CdGa7 intermetallic (No. 225) / MACE-MPA-0 (machine-learned potential) (remark: without LO-TO splitting) / top zone-centre optical mode 140 cm-1
Mn2Co3Pt4Ni3 intermetallic (No. 10) / MACE-MPA-0 (machine-learned potential) (remark: without LO-TO splitting) / top zone-centre optical mode 242 cm-1